DFT results

When an isolated Co adatom at the A-type step (square microfacet) of Mg(0001) is calculated with transition-state theory on PBEsol with r²SCAN+rVV10's prefactor (remark: the same calculation in r2SCAN+rVV10 missed its lab check on barriers; the adatom is metastable, as it's lower once it enters or rearranges the surface; only a scale, as the barrier is under 3 kT), the rate per path of hopping on the terrace (25 °C) is 1.2e+11 s⁻¹, the rate per path of hopping on the terrace (100 °C) is 2e+11 s⁻¹, the rate per path of hopping on the terrace (250 °C) is 3.7e+11 s⁻¹ and the rate per path of hopping on the terrace (400 °C) is 5.2e+11 s⁻¹.